Simulation summary

formula  space group  case  theory  remark  substitution energy [eV]
CoSn2Zr6  #189  Zr-site Hf (13-fold site), 1 in 18  DFT-PBEsol  -  0.2
A15 Mo3Si  Pm-3n  Ta substituting for Mo, 1 in 24  r²SCAN+SOC  doubtful: it includes the strain energy of another functional's geometry  -0.3
OSbSe  -  Sb-site S in a sheet, 1 in 10  hybrid DFT (HSE06)  doubtful: the cell isn't fully relaxed  1.7
Cu2CdGeS3Te  Cm  Pb substituting for Cu, 1 in 8  PET-OMat-S (machine-learned potential)  -  0.7
Ba4Hf3O10  #139  Ba-site Sr (9-fold site), 1 in 8  DFT-PBEsol  -  0.1
O2Sc5  #2  Sc-site vanadium (site 3 of 3), 1 in 20  PET-OMAD-S (machine-learned potential)  -  1.4
I2S2Ti  -  S-site Sb (site 1 of 2) in a sheet, 1 in 12  r²SCAN+D3(BJ)  doubtful: it includes the strain energy of another functional's geometry  1.7
AgCu4Ni8Sn3  #47  Sn-site In (site 1 of 2), 1 in 6  DFT-PBEsol  -  0.4
cubic strontium germanate  -  Sr-site Zr, 1 in 8  DFT-PBEsol  -  1.0
S6Se2TaW3  #25  Se-site Br, 1 in 4  r²SCAN+rVV10  doubtful: it includes the strain energy of another functional's geometry  -0.3
Ag2F7InMg weberite  -  In-site Al, 1 in 4  SOGGA11  doubtful: it includes the strain energy of another functional's geometry  -3.6
iron monosilicide (FeSi)  #221  Fe-site Sn, 1 in 16  DFT-PBEsol  -  7.0
Al4Ga3P7  #44  Al-site Zn (site 1 of 2), 1 in 8  hybrid DFT (HSE06)  doubtful: it includes the strain energy of another functional's geometry  2.0
Sn2TiO4  P42/mbc  Sc substituting for Sn, 1 in 8  DFT (LDA)  doubtful: it includes the strain energy of another functional's geometry  -3.2
AlGaNSb  #9  N-site C, 1 in 8  MACE-MPA-0+D3(BJ) (machine-learned potential)  -  1.9
C2GaGeMo4  #187  Ge-site Sb, 1 in 4  optPBE-vdW  doubtful: it includes the strain energy of another functional's geometry  0.9